First-principles data

Q: What does DFT-r2SCAN give for W4Rh5Zn(101) (space group P4/mmm) (10.9 Å slab)?
A: The electron work function is 4.27 eV.

Task: estimate the DFT-r2SCAN result for Ga_Ge in kesterite-type Cu2ZnGeS4 (site fraction 1/4).
Answer: substitution energy -0.80 eV

Task: estimate the DFT-r2SCAN result for AcHO2(100) (space group P2_1) (17.0 Å slab).
Answer: ionization potential (IP) 4.64 eV

Q: What does PBEsol+DMFT give for FeCuO3 (space group R-3) (remark: not the ground state)?
A: The largest long-lived d-shell local moment in the paramagnetic state is 2.002 μB and the largest equal-time local magnetic moment of any d shell is 2.324 μB.

Q: What does PET-MAD-S 1.6 (machine-learned potential) give for Ca2ZnNAs (space group P21/m)?
A: The E_form is -1.07 eV/atom.

Q: What does DFT-HSE06 give for the (10-11) surface of Y4SeS2 (space group R-3m) (10.0 Å film) (remark: doubtful: it includes the strain energy of another functional's geometry)?
A: The surface energy per unit area is 1.04 J/m2.

Q: What does HSE12s give for TiSiC2(100) (space group P-4m2) (11.1 Å slab)?
A: The computed E_gap is 1.03 eV.

Task: estimate the MACE-MPA-0 (machine-learned potential) result for a neutral Sc-on-Y antisite (site 2 of 2) in La2Y3ScTe6 (space group P-1) (36-atom cell, from the pure elements).
Answer: defect formation enthalpy ΔH_f 0.48 eV